Computed values

- LaAgF4 (P4/mmm): DFT-r2SCAN median photon energy of the optical transitions 11.93 eV